{"compound": "Nb", "space_group": "Im-3m, #229", "system": "bismuth replacing niobium at the pure screw (1/2)⟨111⟩ dislocation, b = 1/2⟨111⟩, line direction ⟨111⟩, defect spacing of 8.5 Å along the line", "method": "DFT-PBEsol", "distance from Bi to its nearest atom (in the bulk) [Å]": 2.89, "Löwdin charge of Bi (in the bulk) [e]": -0.06}
{"compound": "an extra Bi atom in amorphous La2O3", "system": "charge +1, mean over cells' lowest sites", "method": "DFT-r2SCAN", "remark": "this method missed its lab check; a learned potential made the glass", "distance from Bi to its nearest atom [Å]": 2.20}